Calculated properties

| Compound | Space group | Theory | Energy spacing of the two uppermost valence bands [eV] |
|---|---|---|---|
| Rb₃TlCl₆ | P2₁/c, no. 14 | r²SCAN+rVV10 | 0.00 |
| Na₆BaBr₈ | Fm-3m, no. 225 | r²SCAN+rVV10 | 0.00 |
| Cu₃TeS₃F | R3m, no. 160 | DFT-r2SCAN | 0.32 |
| Ca₃Th₂ZrP₆ | C2/m, no. 12 | DFT-r2SCAN | 0.00 |
| Ba3B6O11F2 | P21 | DFT-r2SCAN | 0.00 |
| NaSr2MnH6 | Fm-3m | DFT-r2SCAN | 0.00 |
| C₆H₁₂O₄ | P2/c, no. 13 | r²SCAN+rVV10 | 0.00 |
| Ga₂GeO₄ | Ama2, no. 40 | DFT-r2SCAN | 0.20 |
| Pb₂TiO(AsO₄)₂ | P2₁/c, no. 14 | DFT-r2SCAN | 0.00 |
| KSc₃Cr₂O₈(OH)₆ | R-3m, no. 166 | DFT-r2SCAN | 0.09 |
| Rb₂Ac₂ZrS₆ | C2/m, no. 12 | r²SCAN+rVV10 | 0.01 |
| C6H16I2N2Pd | C2/c | r²SCAN+rVV10 | 0.01 |
| K6CaCl8 | Fm-3m | r²SCAN+rVV10 | 0.00 |
| C₉H₁₄ClNO₄S₂ | P-1, no. 2 | r²SCAN+rVV10 | 0.14 |
| C₈H₁₄AgNO₅S | P-1, no. 2 | r²SCAN+rVV10 | 0.25 |
| Na3ErBr6 | C2 | r²SCAN+rVV10 | 0.01 |